We ran HSE06//r2SCAN+rVV10 on bare hexagonal La2O3(0001) after exchange of 3.3 O/nm², each for 2 Cl (surface area of 1.20 nm² per cell) (remark: a rebuilt layer, which a real surface needn't reach) and found that its ΔE_vac vs. the unmodified surface (referenced to the potential deep in the slab) is 1.66 eV.

When GaN(0001), with OH on three in four of the top Ga atoms and H2O on the rest, after adsorbing 5.7 HF per nm² (1.05 nm² cell) is calculated with RPBE//r2SCAN+rVV10 (remark: a rebuilt layer, which a real surface needn't reach; the polar slab has an unscreened field; the starting surface has a lower form), the ΔE_vac vs. the unmodified surface (referenced to the potential deep in the slab) is 0.79 eV.

When the initially bare TiO2-terminated tetragonal SrTiO3(001) surface with 2 Br in place of each of 2.5 O per nm² (surface area of 1.21 nm² per cell) is calculated with rev-vdW-DF2//r2SCAN+rVV10 (remark: a rebuilt layer, which a real surface needn't reach), the ΔE_vac vs. the unmodified surface (referenced to the potential deep in the slab) is 1.32 eV.

We ran r2SCAN+rVV10 on fluorinated anatase TiO2(001), with 4.7 terminal F per nm², after adsorbing 6.2 HF per nm² (1.28 nm² cell) (remark: a rebuilt layer, which a real surface needn't reach) and found that its ΔE_vac vs. the unmodified surface (referenced to the potential deep in the slab) is -0.45 eV.

When bare GaAs(110) following fluorine adsorption, 11.8 × 10¹⁴ cm⁻² F added (surface area of 1.35 nm² per cell) is calculated with HSE06//r2SCAN+rVV10 (remark: a rebuilt layer, which a real surface needn't reach; r2SCAN+rVV10 missed its lab check on level shifts), the ΔE_vac vs. the unmodified surface (referenced to the potential deep in the slab) is 1.83 eV.

We ran r2SCAN+rVV10 on a-Si2N2O with NH2, OH and NH at 1.7, 3.4 and 3.4 per nm² respectively, after adsorption of 0.8 HF per nm² (surface area of 1.18 nm² per cell) (remark: a rebuilt layer, which a real surface needn't reach; one patch of a glass that a learned potential made; the starting surface has a lower form) and found that its ΔE_vac vs. the unmodified surface (referenced to the potential deep in the slab) is 0.12 eV.

We ran RPBE//r2SCAN+rVV10 on Si0.5Ge0.5(100)-(2×1), with one H on each dimer atom, after adsorbing 19.6 O per nm² (1.23 nm² cell) (remark: a rebuilt layer, which a real surface needn't reach; one random arrangement of the alloy; r2SCAN+rVV10 missed its lab check on level shifts) and found that its ΔE_vac vs. the unmodified surface (referenced to the potential deep in the slab) is 0.31 eV.

We ran HSE06//r2SCAN+rVV10 on β-Si3N4(0001) (6.0 OH/nm², 6.0 NH/nm²) after uptake of 0.7 HCl/nm² (surface area of 1.50 nm² per cell) (remark: the starting surface has a lower form) and found that its ΔE_vac vs. the unmodified surface (referenced to the potential deep in the slab) is 0.44 eV.

When initially bare Si(100), with buckled dimers (p(2×2)), after adsorbing 10.2 I per nm² (1.18 nm² cell) is calculated with r2SCAN+rVV10 (remark: a rebuilt layer, which a real surface needn't reach; this method missed its lab check on level shifts), the ΔE_vac vs. the unmodified surface (referenced to the potential deep in the slab) is 0.21 eV.

When bare ZrO2(001) (monoclinic, rearranged, 8.4 HCl adsorbed per nm²) (surface area of 1.07 nm² per cell) is calculated with RPBE//r2SCAN+rVV10 (remark: a rebuilt layer, which a real surface needn't reach), the ΔE_vac vs. the unmodified surface (referenced to the potential deep in the slab) is 1.02 eV.

When initially clean rutile GeO2(110) with 5.6 O atoms per nm² each replaced by 2 Cl atoms (surface area of 1.07 nm² per cell) is calculated with HSE06//r2SCAN+rVV10 (remark: a rebuilt layer, which a real surface needn't reach; sensitive to the slab's thickness), the ΔE_vac vs. the unmodified surface (referenced to the potential deep in the slab) is -0.71 eV.

When rearranged OH-terminated amorphous InGaZnO4 after adsorption of 5.2 HCl/nm² (surface area of 1.16 nm² per cell) is calculated with RPBE//r2SCAN+rVV10 (remark: a rebuilt layer, which a real surface needn't reach; one patch of a glass that a learned potential made), the ΔE_vac vs. the unmodified surface (referenced to the potential deep in the slab) is 1.16 eV.